DFT results

Calculations on trigonal Zn2Hg2S3Se in P3m1 ((11-20) biaxial strain, ε∥ = +2.4%, ε⊥ = 0) with PET-OMat-S (machine-learned potential) yield an energy relative to the unstrained cell of 10.71 meV/atom and a mean in-plane stress, positive in tension of 2.780 GPa.

Calculations on InSb (indium antimonide) (+1.6% [111] uniaxial strain) with PBEsol yield an energy relative to the unstrained cell of 1.796 meV/atom and a uniaxial stress, positive in tension of 1.065 GPa.

With CHGNet 0.3.0 (machine-learned potential), we obtain for L12 Co3Ta in Pm-3m ((111) biaxial strain, ε = +1.5%) an energy relative to the unstrained cell of 5.044 meV/atom and a mean in-plane stress, positive in tension of 4.406 GPa.

With r²SCAN, we obtain for a 2D slab of ordered Hf0.5Zr0.5S2 (under an in-plane biaxial strain of -3%) (remark: doubtful) an energy relative to the unstrained cell of 24.19 meV/atom.

Calculations on orthorhombic BiNbO4 (bismuth niobium oxide) in Pnna ([100], [010] shear strain component = +1.5%) with PET-OMat-S (machine-learned potential) yield an energy relative to the unstrained cell of 0.259 meV/atom and a shear stress of 0.387 GPa.

Calculations on C in Fd-3m (-2% uniaxial strain along [001]) with LCBOP (force field) yield an energy relative to the unstrained cell of 7.478 meV/atom and a uniaxial stress, positive in tension of -21.04 GPa.

Calculations on monoclinic ordered Ba0.25Ca0.75O in C2/m ((010) biaxial strain, ε = -1.5%) with rigid-ion Morse (force field) yield an energy relative to the unstrained cell of 3.624 meV/atom and a mean in-plane stress, positive in tension of -2.612 GPa.

Calculations on wurtzite CdSe in P63mc (+2% uniaxial strain along [0001], other dimensions held) with PBE yield an energy relative to the unstrained cell of 2.601 meV/atom and a uniaxial stress, positive in tension of 1.431 GPa.

With PET-OMat-S (machine-learned potential), we obtain for Co3Ni3Cd2C2 in P4mm (+0.5% biaxial strain in the (110) plane) an energy relative to the unstrained cell of 0.517 meV/atom and a mean in-plane stress, positive in tension of 1.445 GPa.

Calculations on Ir7Pt in Cmmm (+1.2% biaxial strain in the (010) plane) with PET-OMAD-S (machine-learned potential) yield an energy relative to the unstrained cell of 8.192 meV/atom and a mean in-plane stress, positive in tension of 7.348 GPa.

With PBE, we obtain for HfMoN2 in P-3m1 (+3% biaxial strain in the (0001) plane, other dimensions held) an energy relative to the unstrained cell of 33.79 meV/atom and a mean in-plane stress, positive in tension of 15.76 GPa.

With PBE, we obtain for a 2D slab of ordered Sn0.5Ge0.5O (+1.2% uniaxial strain along the shortest lattice vector) an energy relative to the unstrained cell of 0.346 meV/atom and a uniaxial stress, positive in tension of 0.371 N/m.

Calculations on hexagonal Ge2Sb2Te5 in P-3m1 (-2.4% biaxial strain in the (0001) plane) with rVV10 yield an energy relative to the unstrained cell of 8.842 meV/atom and a mean in-plane stress, positive in tension of -1.936 GPa.

Calculations on a sheet of HfSn3S8 (+1% biaxial strain in its plane) with PBE yield an energy relative to the unstrained cell of 1.920 meV/atom and a mean in-plane stress, positive in tension of 0.792 N/m.

With SevenNet-l3i5 (machine-learned potential), we obtain for triclinic Hf4SO7 in P1 (+1% [010] uniaxial strain) an energy relative to the unstrained cell of 0.608 meV/atom and a uniaxial stress, positive in tension of 1.628 GPa.

With PET-OMat-S (machine-learned potential), we obtain for orthorhombic Ba2Mn2Sb3Bi in Immm ((001) biaxial strain, ε = -1.5%) an energy relative to the unstrained cell of 2.209 meV/atom and a mean in-plane stress, positive in tension of -0.705 GPa.

Calculations on NaCl-type SrTe (+2% [111] uniaxial strain) with PBEsol yield an energy relative to the unstrained cell of 1.542 meV/atom and a uniaxial stress, positive in tension of 0.801 GPa.

Calculations on BaSr2MgGe2O8 in P-3m1 (-3% biaxial strain in the (0001) plane) with rigid-ion Morse (force field) yield an energy relative to the unstrained cell of 16.30 meV/atom and a mean in-plane stress, positive in tension of -6.437 GPa.

Calculations on B2 MoTa ((111) biaxial strain, ε = +1.5%) with SevenNet-l3i5 (machine-learned potential) yield an energy relative to the unstrained cell of 5.781 meV/atom and a mean in-plane stress, positive in tension of 3.613 GPa.

With PBEsol, we obtain for SiCO4 in P21 (+1.2% biaxial strain in the (001) plane) an energy relative to the unstrained cell of 0.908 meV/atom and a mean in-plane stress, positive in tension of 1.690 GPa.

Calculations on argutite (GeO2) ((100) biaxial strain, ε∥ = +2%, ε⊥ = 0) with rigid-ion Morse (force field) yield an energy relative to the unstrained cell of 15.36 meV/atom and a mean in-plane stress, positive in tension of 12.53 GPa.

Calculations on BPS4 in I222 (+2.4% biaxial strain in the (001) plane) with PBEsol+D3 yield an energy relative to the unstrained cell of 6.221 meV/atom and a mean in-plane stress, positive in tension of 2.061 GPa.

With rVV10, we obtain for monoclinic YScTa2O8 (yttrium scandium tantalum oxide) in P2 (+1% [010] uniaxial strain) (remark: doubtful: it includes the strain energy of another functional's geometry) an energy relative to the unstrained cell of -1.412 meV/atom.

Calculations on tetragonal Co-Ni-Cu compound Co2Ni3Cu3 in P4mm ((110) biaxial strain, ε = -1%) with SevenNet-0 (machine-learned potential) yield an energy relative to the unstrained cell of 1.129 meV/atom and a mean in-plane stress, positive in tension of -1.646 GPa.